Calculated properties

According to r2SCAN with HSE06 band edges, the point defect C_Hf in ferroelectric orthorhombic HfO2 (best-case growth conditions for incorporation, μ_C = -1.89 eV and μ_Hf = -9.15 eV with the elemental standard states as zero) (remark: not checked against measurements) has a formation energy with Fermi level at valence band top (charge -3) of 15.19 eV and a formation energy with Fermi level in mid gap of 2.27 eV.
According to r2SCAN with HSE06 band edges, the point defect Cr_i in sinoite (Si2ON2) (under the most favourable growth conditions for the dopant, Δμ_Cr = 0 eV relative to the elemental phase) (remark: a lower state may be missing; an unsure finite-size correction; not checked against measurements) has a formation energy with Fermi level at valence band top (charge +3) of -2.79 eV, a formation energy with Fermi level at valence band top (charge +2) of -2.84 eV, a formation energy with Fermi level at valence band top (charge -3) of 21.57 eV and a formation energy with Fermi level at valence band top (charge -4) of 28.70 eV.
At the r2SCAN with HSE06 band edges level, the point defect Pt_i in cubic Y2O3 (under the most favourable growth conditions for the dopant, Δμ_Pt = 0 eV relative to the elemental phase) (remark: a lower state may be missing; the defect may not keep this charge in a larger cell; not checked against measurements) shows a formation energy with Fermi level at valence band top (charge -4) of 23.28 eV.
At the HSE06 level, the point defect Re_La in hexagonal La2O3 (using elemental reference phases for the atomic chemical potentials) (remark: a hybrid suits this metal reservoir poorly; not checked against measurements) shows a formation energy with Fermi level at valence band top (charge -1) of 11.20 eV, a formation energy with Fermi level at valence band top (charge -2) of 15.83 eV and a formation energy with Fermi level at valence band top (charge -4) of 25.30 eV.